First-principles data

ordered ZnGeP1.5Sb0.5 in C2 | DFT (PBEsol) | lowest zone-center optical phonon frequency (negative if imaginary) 73.75 cm⁻¹
Pt4Sb in I4/m | TM | average volume per atom 16.1 A^3/atom
Mg8Cu2AlZn in P422 | DFT (r2SCAN) | lowest zone-center optical phonon frequency (negative if imaginary) 102.5 cm⁻¹
ZrNi2Si2 in I4/mmm | DFT (PBEsol) | ρ(300 K) 12.2 μΩ-cm